With HSE06-D3(BJ)//r2SCAN+rVV10 with a CCSD(T) cluster correction, we obtain for the reaction O-SiF3* + H2O → O-SiF2(OH)* + HF (co-reactant's ligand exchange; following O-H* + SiF4 → O-SiF3* + HF; the grafted Si is bonded to one O of the surface) on α-cristobalite SiO2(101) with a single-silanol surface concentration of 4.9 × 10¹⁴ cm⁻² (slab area 1.63 nm² per cell) (remark: not checked against measurements) an adsorption energy prior to reaction (negative values indicate binding) of -0.73 eV, a reaction energy after byproduct desorption, relative to the separated reactants of 0.15 eV, a reaction energy ΔE from non-interacting reactants to adsorbed products, desorption not included of -0.46 eV and an E_des of the gas-phase product of 0.61 eV. With rev-vdW-DF2//r2SCAN+rVV10, we obtain for the reaction C2H4(g) → C2H4* (addition to dangling bonds; one C atom bonds to each site) at two top atoms that face each other across a trough (bare Ge and bare Ge) on H-terminated Ge(110) except at the reaction site (periodic surface cell, 1.36 nm²) (remark: not checked against measurements) an adsorption energy prior to reaction, negative for binding of -0.59 eV and a ΔE_rxn from the separated reactants to the product of -1.94 eV. Calculations on the etch step (*N)SnF3 + HCl(g) → *NH + SnClF3(g) (HCl breaking the last Sn-N back bond; once the site has reacted with 2 HF; Sn in place of the reacting Si atom; the site also has a dative bond to *NH; the site also has a dative bond to *NH2) on β-Si3N4(0001) with a mixed termination of 6.0 NH2 nm⁻² and 6.0 NH nm⁻² (supercell cross-section 1.50 nm²) with rev-vdW-DF2//r2SCAN+rVV10 (remark: not checked against measurements; a proton is already shared or passed in the adsorbed state) yield a pre-reaction adsorption energy (negative = favorable) of -0.97 eV. With rev-vdW-DF2//r2SCAN+rVV10, we obtain for the reaction Si-H* + GaEt3 → Si-Et* + GaHEt2 (ligand's swap with surface hydrogen) on H-terminated Si(100)-(2×1) with one H per dimer atom (slab area 1.18 nm² per cell) (remark: not checked against measurements) an adsorption energy prior to reaction (negative values indicate binding) of -0.64 eV, a reaction energy after byproduct desorption, relative to the separated reactants of -0.25 eV, a ΔE_rxn (separated reactants → separated products, best site found) of -0.29 eV, a reaction energy ΔE from non-interacting reactants to adsorbed products, desorption not included of -0.65 eV and an E_des of the gas-phase product of 0.40 eV.